Simulation summary

formula & space group & system & functional & mean atomic volume [Å^3/atom] \\
\hline
TeSeO6 & R-3 & under uniaxial strain of +1.2% in the [0001] direction & PET-OMAD-S+D3(BJ) (machine-learned potential) & 11 \\